{"formula": "Pd7Hg", "sg": "Fm-3m", "xc": "LDA", "D(E) averaged from about 0.2 eV below to about 0.2 eV above EF [states/eV per atom]": 1.465}
{"formula": "SrErIr4", "sg": "F-43m", "xc": "r²SCAN", "D(E) averaged from about 0.2 eV below to about 0.2 eV above EF [states/eV per atom]": 1.020, "spin polarization near EF [%]": -13.29, "Hill shear modulus [GPa]": 63.49, "Hill-averaged Young's modulus [GPa]": 171.2, "elastic tensor component C11 [GPa]": 255.1, "elastic tensor component C12 [GPa]": 154.0}